DFT results

Compound	Space group	Theory	Result
rock-salt yttrium monoarsenide	Fm-3m, cubic	DFT-PBEsol	ħω_p (directional average) 2.542 eV; direction-averaged ρλ 55.45 10⁻¹⁶ Ω m²; VRH Poisson's ratio 0.232; longitudinal sound speed in the polycrystalline material 5.203 km/s; transverse wave speed c_T in a polycrystalline solid 3.075 km/s; θ_D from the mean sound velocity 352.8 K
Ag2 Ga3	P-3m1, trigonal	DFT (r2SCAN)	ħω_p (directional average) 7.936 eV; bare in-plane plasma frequency ω_p,ab 7.740 eV; free-carrier plasma energy in the c direction 8.315 eV; direction-averaged ρλ 9.300 10⁻¹⁶ Ω m²; basal-plane resistivity scaling figure of merit (ρ_0λ) 9.844 10⁻¹⁶ Ω m²; ρ_0 × λ (∥ c) 8.375 10⁻¹⁶ Ω m²